| Formula | Space group | Case | Functional | Electronic density of states at the Fermi energy, N(E_F) [states/(eV atom)] |
|---|---|---|---|---|
| rhodium | Fm-3m, cubic | randomly distributed Ta_Rh substitutional defects, defect-to-lattice-site ratio 5.8:100 | PBEsol | 1.2 |